r2SCAN gives an O atom (bonded to 2 In and 2 Zn; 3.54 Å from the defect) at interstitial H (charge -1; as a hydroxyl; nearest metals Zn at 2.4 Å, In at 2.7 Å, Zn at 2.8 Å, In at 2.9 Å and In at 2.9 Å) in InGaZnO$_4$ (amorphous, low density, 5.24 g/cm³) (remark: not checked against measurements; a learned potential made the glass; it may ionize in a larger cell; metals trap two of the electrons, and in HSE06 such forms are almost never as stable as charge +1; without the cell's charged background, about 0.2 eV higher per unit of positive charge; with the core hole its sign may differ) an initial-state O 1s binding-energy shift (relative to its element's mean in the defect-free film) of -0.18 eV and an initial-state O 1s binding-energy shift (relative to the same atom without the defect) of 0.03 eV.